First-principles data

Crystal; Case; Functional; Remark; Result
wurtzite-type GaN with indium substituted on 16.7% of the cation sites; (0001)-oriented film at +1% epitaxial strain, biaxial, one Ga40In8N48 special quasirandom structure, uniform switching through the hexagonal layered (h-BN-type) phase; DFT-LDA; not checked against measurements; "energy barrier for polarization reversal 505.6 meV per formula unit; energy of the switched state relative to the initial state, with the dopant sites unchanged 0.1 meV per formula unit; Psp (half the switching charge along c) 127.3 μC/cm2"
polar orthorhombic (Pca21) Hf0.75Zr0.25O2 with Ge on 6.25% of the cation sites; stress-free, one quasi-random Hf23Zr7Ge2O64 cell, uniform polarization reversal with oxygen crossing the cation planes, through Pbcm; DFT-LDA; not checked against measurements; "energy barrier for polarization reversal 156.5 meV per formula unit; energy of the switched state relative to the initial state, with the dopant sites unchanged 0.1 meV per formula unit; Psp (half the switching charge along c) 75.1 μC/cm2"
Mg-Ta co-doped wurtzite AlN with 25% Mg and 12.5% Ta on the cation sites; (0001)-oriented film at -3% biaxial strain, single Al30Mg12Ta6N48 special quasirandom structure, lowest unconstrained polarization-switching path found for 48 formula units; r²SCAN+rVV10; not checked against measurements; energy barrier for polarization reversal 75.6 meV per formula unit
Y- and F-doped o-Hf0.5Zr0.5O2 (Pca2₁), Y on 12.5% of cation sites and F on 6.25% of anion sites; zero stress, single Hf14Zr14Y4O60F4 SQS cell, homogeneous polarization switching with polar and spacer layers interchanged; r²SCAN+rVV10; not checked against measurements; "energy barrier for polarization reversal 75.8 meV per formula unit; energy of the switched state relative to the initial state, with the dopant sites unchanged 61.3 meV per formula unit; Psp (half the switching charge along c) 47.6 μC/cm2"
polar orthorhombic (Pca21) Hf0.5Zr0.5O2 with Al on 3.12% of the cation sites, Sc on 3.12% of the cation sites and compensating vacancies on 1.56% of the O sites; stress-free, one quasi-random Hf15Zr15AlScO63 cell, uniform polarization reversal through the tetragonal structure; HSE06 on r²SCAN+rVV10 geometries; not checked against measurements; energy barrier for polarization reversal 47.5 meV per formula unit
polar orthorhombic (Pca21) HfO2 with Y on 6.25% of the cation sites and compensating vacancies on 1.56% of the O sites; +2% biaxially strained (001) film, disorder represented by a single Hf30Y2O63 SQS, concerted polarization flip, polar and spacer layers exchanging roles; r²SCAN+rVV10; "not checked against measurements; the path passes a structure below both polar states; probably an upper bound"; energy barrier for polarization reversal 20.6 meV per formula unit
polar orthorhombic (Pca21) Hf0.5Zr0.5O2 with Sn on 6.25% of the cation sites; (001) film at -2% biaxial strain, one quasi-random Hf15Zr15Sn2O64 cell, uniform polarization reversal through the tetragonal structure; r²SCAN+rVV10; not checked against measurements; "energy barrier for polarization reversal 67.5 meV per formula unit; energy of the switched state relative to the initial state, with the dopant sites unchanged 1.1 meV per formula unit; Psp (half the switching charge along c) 59.4 μC/cm2"
Mg-Hf co-doped wurtzite AlN with 8.33% Mg and 8.33% Hf on the cation sites; (0001)-oriented film at +1% epitaxial strain, biaxial, one Al40Mg4Hf4N48 special quasirandom structure, uniform switching through the hexagonal layered (h-BN-type) phase; GGA-PBEsol; not checked against measurements; "energy barrier for polarization reversal 223.1 meV per formula unit; energy of the switched state relative to the initial state, with the dopant sites unchanged 3.2 meV per formula unit; Psp (half the switching charge along c) 117.2 μC/cm2"
wurtzite-type GaN with indium substituted on 8.33% of the cation sites; (0001)-oriented film at +3% biaxial strain, single Ga44In4N48 special quasirandom structure, lowest unconstrained polarization-switching path found for 48 formula units; r²SCAN; not checked against measurements; energy barrier for polarization reversal 98.0 meV per formula unit
polar orthorhombic (Pca21) HfO2 with Cr on 12.5% of the cation sites and compensating vacancies on 3.12% of the O sites; stress-free, one Hf28Cr4O62 SQS, most favourable unconstrained ferroelectric reversal path identified in a cell of 32 f.u.; HSE06 on r²SCAN+rVV10 geometries; "not checked against measurements; may not be the barrier out of the starting state; the saddle is unconfirmed; may be too low"; energy barrier for polarization reversal 55.5 meV per formula unit
polar Pca2₁ phase of ZrO2 with 6.25 cat.% Sc and 3.12 cat.% W; zero stress, single Zr29Sc2WO64 SQS cell, homogeneous polarization switching with polar and spacer layers interchanged; HSE06 on r²SCAN+rVV10 geometries; "not checked against measurements; the band's highest image may be no saddle; may be too low, as this method's own top may lie elsewhere; another path to the same state is lower"; energy barrier for polarization reversal 25.1 meV per formula unit
wurtzite-type Zn0.67Mg0.33O with beryllium substituted on 4.17% of the cation sites; stress-free, one Zn30Mg16Be2O48 SQS, most favourable unconstrained ferroelectric reversal path identified in a cell of 48 f.u.; DFT-LDA; not checked against measurements; energy barrier for polarization reversal 56.1 meV per formula unit
Be-Ge co-doped wurtzite AlN with 25% Be and 25% Ge on the cation sites; zero pressure, single Al24Be12Ge12N48 SQS realization, uniform (no nucleation or domain walls) switching through the layered hexagonal structure; HSE06 on r²SCAN+rVV10 geometries; not checked against measurements; energy barrier for polarization reversal 373.5 meV per formula unit
Li-B co-doped wurtzite ZnO with 4.17% Li and 4.17% B on the cation sites; stress-free, one Zn44Li2B2O48 SQS, most favourable unconstrained ferroelectric reversal path identified in a cell of 48 f.u.; HSE06 on r²SCAN+rVV10 geometries; not checked against measurements; energy barrier for polarization reversal 51.2 meV per formula unit
wurtzite Al0.75Sc0.25N with Zr on 6.25% of the cation sites and compensating vacancies on 2.08% of the cation sites; (0001) film at +2% biaxial strain, one quasi-random Al32Sc12Zr3N48 cell, lowest unconstrained path found for polarization reversal in 48 formula units; r²SCAN+rVV10; not checked against measurements; energy barrier for polarization reversal 39.6 meV per formula unit
polar orthorhombic (Pca21) HfO2 with Al on 12.5% of the cation sites and compensating vacancies on 3.12% of the O sites; (001)-oriented film at -2% biaxial strain, single Hf28Al4O62 special quasirandom structure, lowest unconstrained polarization-switching path found for 32 formula units; GGA-PBEsol; "not checked against measurements; a more distorted form of the stress-free polar phase is lower"; energy barrier for polarization reversal 5.2 meV per formula unit